First-principles data

Within DFT-r2SCAN, O-substituted BAs (F-43m, 1.56% O occupancy on the As site, 5.7×10²⁰ cm⁻³) (periodic array of neutral dopants, at the undoped r2SCAN lattice, a competing form, site symmetry 3m) (remark: not checked against measurements) is found to have an energy relative to the preferred form with site symmetry mm2 of 0.24 eV, a mean nearest-neighbor distance of O of 1.954 Å, a shortest nearest-neighbor distance of O of 1.655 Å, a longest nearest-neighbor distance of O of 2.849 Å, a displacement of O from the lattice site of 0.51 Å and a magnetic moment per dopant of 1 μB.